Computed values

crystal & space group & system & functional & remark & net magnetic moment of the simulation cell (spin only) [μB] & max. atomic spin moment m$_{s}$ [μB] \\
\hline
EuI2 & P21/c & Te substituting for I (4-fold site), 1 in 16 & r2SCAN & - & 55 & 6.911 \\
orthorhombic Ba$_{2}$MnS$_{3}$ & Pnma & Al$_{Mn}$ center, 25% Al-doped & r2SCAN+rVV10 & not the ground state; doubtful: the moment doesn't fit the electron count, so bands are partly filled on this k-mesh & 14.4 & 4.277 \\